Simulation summary

Q: What does optB86b-vdW give for SrScAg2Ga2 (No. 164) (uniaxial [0001] strain of +2.25%, laterally clamped)?
A: The density of states within about 0.2 eV of the Fermi level is 0.555 states/eV per atom, the energy relative to the unstrained cell is 2.622 meV/atom and the uniaxial stress, positive in tension is 1.901 GPa.

Q: What does DFT-PBEsol give for Fe3Co2Al3 (No. 160) (at a pressure of 3 GPa)?
A: The density of states within about 0.2 eV of the Fermi level is 0.677 states/eV per atom, the spin polarisation near the Fermi level is 34.23 % and the largest spin moment on one atom is 2.373 μB.

Task: estimate the DFT-r2SCAN result for Nb6V (No. 148) (+1.5% isotropic strain within the (0001) plane).
Answer: density of states within about 0.2 eV of the Fermi level 1.479 states/eV per atom, energy relative to the unstrained cell 3.496 meV/atom and mean in-plane stress, positive in tension 1.554 GPa

Q: What does DFT-r2SCAN give for Rb2AuNiF6 (No. 225)?
A: The density of states within about 0.2 eV of the Fermi level is 0.165 states/eV per atom, the spin polarisation near the Fermi level is 100 % and the largest spin moment on one atom is 1.492 μB.

Task: estimate the mTASK result for Ti3HfNb2GeSi2 (No. 38).
Answer: density of states within about 0.2 eV of the Fermi level 0.300 states/eV per atom

Task: estimate the DFT-PBEsol result for MnCo2InN (No. 123) (-1.6% uniaxial strain parallel to [001]).
Answer: density of states within about 0.2 eV of the Fermi level 1.169 states/eV per atom, spin polarisation near the Fermi level -23.66 %, largest spin moment on one atom 1.661 μB, magnetocrystalline anisotropy (positive for an easy axis) 0.019 meV/atom, magnetocrystalline anisotropy per volume (positive for an easy axis) 0.275 MJ/m³ and orbital moment of the most magnetic element 0.039 μB

Q: What does DFT-PBEsol give for MnP-type WP (No. 62) (-0.75% uniaxial strain parallel to [010])?
A: The density of states within about 0.2 eV of the Fermi level is 0.412 states/eV per atom, the energy relative to the unstrained cell is 0.721 meV/atom and the uniaxial stress, positive in tension is -1.948 GPa.

Task: estimate the DFT-PBEsol result for Mg3HfAu4 (No. 123).
Answer: density of states within about 0.2 eV of the Fermi level 0.472 states/eV per atom, shear modulus (Hill average) 25.05 GPa, Young's modulus (Hill average) 69.34 GPa, elastic constant C11 104.5 GPa, elastic constant C12 99.68 GPa and elastic constant C13 90.45 GPa

Task: estimate the DFT-PBEsol result for Ir4B (No. 166) (at the lattice parameters of Pt4B).
Answer: density of states within about 0.2 eV of the Fermi level 0.976 states/eV per atom

Q: What does rVV10 give for Hf2Nb3N4 (P-3m1)?
A: The density of states within about 0.2 eV of the Fermi level is 0.334 states/eV per atom.

Q: What does DFT-PBEsol give for MgTaCo4Ga2 (No. 123) (uniaxial [110] strain of +2.25%, laterally clamped)?
A: The density of states within about 0.2 eV of the Fermi level is 0.629 states/eV per atom, the spin polarisation near the Fermi level is 39.32 %, the largest spin moment on one atom is 0.304 μB, the energy relative to the unstrained cell is 4.078 meV/atom and the uniaxial stress, positive in tension is 5.020 GPa.

Task: estimate the optB88-vdW+SOC result for Cr3FeS4 (No. 121) (remark: doubtful).
Answer: density of states within about 0.2 eV of the Fermi level 0.721 states/eV per atom, largest spin moment on one atom 3.139 μB and largest orbital moment on one atom, in size 0.067 μB

Q: What does BLYP give for infinite-layer CaCuO2 (shear strain of +1.8% between the [001] and [100] directions)?
A: The density of states within about 0.2 eV of the Fermi level is 0.191 states/eV per atom, the mean Fermi velocity is 6.382 10⁵ m/s, the energy relative to the unstrained cell is 0.418 meV/atom and the shear stress is 0.588 GPa.

Q: What does DFT-r2SCAN give for FeCo2Sn (No. 123) (-1.6% isotropic strain within the (001) plane)?
A: The density of states within about 0.2 eV of the Fermi level is 0.276 states/eV per atom, the mean Fermi velocity is 6.049 10⁵ m/s, the spin polarisation near the Fermi level is 7.16 %, the largest spin moment on one atom is 3.135 μB, the energy relative to the unstrained cell is 5.391 meV/atom and the mean in-plane stress, positive in tension is -3.832 GPa.

Q: What does DFT-r2SCAN give for TiIrCoCu (No. 216) (at the lattice parameters of TiIrCoAl)?
A: The density of states within about 0.2 eV of the Fermi level is 0.924 states/eV per atom, the mean Fermi velocity is 2.223 10⁵ m/s, the spin polarisation near the Fermi level is -75.60 %, the shear modulus (Hill average) is 45.34 GPa, the Young's modulus (Hill average) is 125.3 GPa and the elastic constant C11 is 192.8 GPa.

Task: estimate the DFT-r2SCAN result for SrScNi2Ga2 (No. 164) (at the lattice parameters of SrScPt2Ga2) (remark: doubtful: a control may not isolate what it is meant to, or may not be quite as described).
Answer: density of states within about 0.2 eV of the Fermi level 0.582 states/eV per atom, shear modulus (Hill average) 31.55 GPa, Young's modulus (Hill average) 78.60 GPa, elastic constant C11 124.2 GPa, elastic constant C12 38.85 GPa and elastic constant C13 17.15 GPa

Task: estimate the DFT (LDA) result for ZrTi5AlSb2 (Amm2).
Answer: density of states within about 0.2 eV of the Fermi level 0.485 states/eV per atom

Task: estimate the rev-vdW-DF2 result for ScBN2 (No. 12) (+1% uniaxial strain parallel to [100]).
Answer: density of states within about 0.2 eV of the Fermi level 0.122 states/eV per atom

Task: estimate the DFT (LDA) result for FeCo3Pd3 (No. 44) (at a pressure of 8 GPa).
Answer: density of states within about 0.2 eV of the Fermi level 0.841 states/eV per atom, spin polarisation near the Fermi level -63.19 % and largest spin moment on one atom 2.781 μB

Task: estimate the WC result for Ta2RuCo3 (No. 166).
Answer: density of states within about 0.2 eV of the Fermi level 1.502 states/eV per atom

Q: What does SCAN give for CaNiO2 (No. 123) (at a pressure of 12 GPa)?
A: The density of states within about 0.2 eV of the Fermi level is 0.430 states/eV per atom, the mean Fermi velocity is 1.878 10⁵ m/s and the largest spin moment on one atom is 0.132 μB.

Task: estimate the DFT-PBEsol result for HfTi3Si4 (No. 47) (uniaxial [100] strain of -3%, laterally clamped) (remark: doubtful: the differences between the cells may be largely numerical noise or rounding).
Answer: density of states within about 0.2 eV of the Fermi level 0.562 states/eV per atom

Task: estimate the SOGGA result for SnNS3 (No. 148) (-3.6% uniaxial strain parallel to [11-20]).
Answer: density of states within about 0.2 eV of the Fermi level 0.228 states/eV per atom

Task: estimate the DFT-r2SCAN result for TiCoGa2 (No. 63).
Answer: density of states within about 0.2 eV of the Fermi level 0.514 states/eV per atom, shear modulus (Hill average) 65.72 GPa, Young's modulus (Hill average) 172.1 GPa, Poisson's ratio (Hill average) 0.310, longitudinal speed of sound in a polycrystal 5.700 km/s and transverse speed of sound in a polycrystal 2.993 km/s

Q: What does WC give for MnCu2Ga (No. 225) (starting from the I4/mmm structure)?
A: The density of states within about 0.2 eV of the Fermi level is 0.337 states/eV per atom, the mean Fermi velocity is 7.412 10⁵ m/s, the spin polarisation near the Fermi level is -0.07 % and the largest spin moment on one atom is 3.438 μB.

Task: estimate the AM05 result for Ni2AuIn4 (R-3m).
Answer: density of states within about 0.2 eV of the Fermi level 0.481 states/eV per atom

Task: estimate the SCAN result for K2OsBr6 (Fm-3m) (+2% uniaxial strain along [111]).
Answer: density of states within about 0.2 eV of the Fermi level 0.589 states/eV per atom, spin polarisation near the Fermi level -100 % and largest spin moment on one atom 1.429 μB

Task: estimate the DFT (LDA) result for VW3N5 (No. 8).
Answer: density of states within about 0.2 eV of the Fermi level 0.458 states/eV per atom

Q: What does SCAN give for Sc2AsSb (No. 166) (+0.75% isotropic strain within the (10-10) plane)?
A: The density of states within about 0.2 eV of the Fermi level is 0.162 states/eV per atom and the mean Fermi velocity is 6.598 10⁵ m/s.

Task: estimate the DFT-PBEsol result for BaRhRuSn2 (No. 129) (remark: doubtful: the k-mesh, or the interpolation on it, may be too coarse).
Answer: density of states within about 0.2 eV of the Fermi level 0.698 states/eV per atom

Task: estimate the MS2 result for Ta2Ir (No. 139) (+2% uniaxial strain parallel to [001]).
Answer: density of states within about 0.2 eV of the Fermi level 0.878 states/eV per atom, mean Fermi velocity 4.225 10⁵ m/s, energy relative to the unstrained cell 5.195 meV/atom and uniaxial stress, positive in tension 5.434 GPa

Q: What does DFT (LDA) give for TiMoSi2C4 (No. 156)?
A: The density of states within about 0.2 eV of the Fermi level is 0.272 states/eV per atom.